N at the (11-21)[1-100] symmetric tilt grain boundary in hcp Ru, one solute atom per 0.84 nm² / RPBE (remark: only its sign in r2SCAN was checked against measurements) / free-surface minus interface segregation energy per solute atom (Rice-Wang, negative = embrittling), with the most stable site on either fracture surface -2.18 eV
chlorine substituting for copper at the (211) twin boundary in θ-CuAl2, solute concentration at the boundary of 1 atom/0.74 nm² / GGA-PBEsol (remark: not checked against measurements) / free-surface minus interface segregation energy per solute atom (Rice-Wang, negative = embrittling), with the most stable site on either fracture surface -3.48 eV
one Rh adatom on free-standing monolayer 1H-MoS2 with two S vacancies, one per face at the closest possible separation, under 4% biaxial tensile strain, at the saddle point for penetration through the sheet / r2SCAN+rVV10 / d⊥ from the sheet mid-plane 0.00 Å / Bader charge on the Rh atom -0.62 e / Hirshfeld-partitioned spin magnetization on Rh 0.07 μB / total magnetic moment 1 μB / shortest Rh–Mo distance d_min 2.33 Å / sheet deformation energy 1.79 eV
gaseous PhSH, name: benzenethiol / ωB97X-D3(BJ) / C–S bond length 1.766 Å / S–H bond length 1.340 Å / smallest carbon-carbon bond distance 1.394 Å / longest C–C bond 1.401 Å / C–H bond length 1.094 Å
RhGa3 (Cmcm, #63), geometry optimized at the r²SCAN level, axis convention a < c < b / HSE06 hybrid DFT / areal ballistic conductance for transport normal to the (111) plane 0.423 ×10¹⁵ S/m²
HfZrO4 (Pc, #7), hafnium vacancy, polar orthorhombic phase, Hf and Zr in alternate (001) planes, charge -1, spin 1/2, about C1 symmetry, nucleus: Zr with 7 O at 2.04 to 2.29 Å, 5.12 Å from the atom with the most spin / DD-PBE0 on HSE06 geometries (remark: the state is in doubt) / spin density integrated over the atom's Voronoi cell 0.000 electrons
bare Cu(111), reaction Ru(tmm)(CO)3 → Ru(tmm)(CO)2* + CO* (Ru(tmm)(CO)3 = tricarbonyl(trimethylenemethane)ruthenium) at a full inhibitor layer of benzenethiol (bound by PhSH → C6H5S* + ½ H2; 5.4 per nm²), less one molecule per cell,, 1.48 nm² cell / rev-vdW-DF2//r2SCAN+rVV10 (remark: not checked against measurements; the inhibitors move aside, over an unknown barrier) / reaction energy from the separated reactants to the adsorbed products 3.48 eV
an isolated pair of neutral Mg and Ni atoms, lowest electronic state found, head-on collision, by centre-of-mass energy / scalar-relativistic Hartree-Fock (remark: not checked against measurements) / r_min at 3 eV 1.939 Å / r_min at 10 eV 1.467 Å / r_min at 30 eV 1.140 Å / r_min at 100 eV 0.876 Å / r_min at 300 eV 0.650 Å / r_min at 1000 eV 0.4348 Å
WOI3(ads) → WI3(ads) + O(ads) on Si-terminated tetragonal WSi2(112) / harmonic transition-state theory on r2SCAN+rVV10//rev-vdW-DF2 (remark: the same calculation in rev-vdW-DF2 missed its lab check on barriers; the surface itself rearranges; the saddle has no imaginary mode on a rigid slab) / log10(kf/s⁻¹) at 200 °C 10.3 / log10(kf/s⁻¹) at 300 °C 10.7 / log10(kf/s⁻¹) at 400 °C 11.0 / log10 of the reverse rate constant in s⁻¹ at 300 °C, per site at unit coverages 1.4
clean GaAs(001)-β2(2×4), reaction AsH3(g) → AsH2* + H* (dissociative adsorption) at the two atoms of one dimer (bare As and bare As), top dimer, 2.55 nm² surface cell / HSE06-D3(BJ)//r2SCAN+rVV10 (remark: not checked against measurements; the adsorbed state is at another site) / E_ads of the unreacted molecule (negative = bound) -0.87 eV
pseudomorphic Pt film on Pd(111), θ = 3 ML / r2SCAN+rVV10 (remark: the program warned about an electronic state; the slab's magnetism may be an artefact) / vacuum level relative to the Fermi level 5.85 eV / d_min(first layer–Pd_sub) 2.76 Å / mean Bader charge per first-layer atom -0.04 e / size of the outermost atomic layer's Hirshfeld spin moment, per atom 0.18 μB / d-band center of the top layer relative to the Fermi level -2.38 eV
thermal AB-cycle ALD of NbSi2 (A = NbI5, B = SiH3N(CH3)2) on Si-terminated NbSi2(10-12), doses: 10 Pa for 2 s then 100 Pa for 10 s, with 5 s purges / a mean-field microkinetic model on r2SCAN+rVV10//rev-vdW-DF2 (worse than guessing on published processes) (remark: this model missed its lab check; saturation is unsure, as dense layers rebuild the surface; etching, with solid C favoured; that may be false, as this functional puts deposition too far uphill; the amount may depend on the film's assumed reach) / net areal density of Nb atoms added per cycle at 300 °C -5.0 atoms/nm² / net areal density of Si atoms added per cycle at 300 °C -10 atoms/nm² / net areal density of Nb atoms added per cycle at 400 °C -5.0 atoms/nm² / net areal density of Si atoms added per cycle at 400 °C -10 atoms/nm²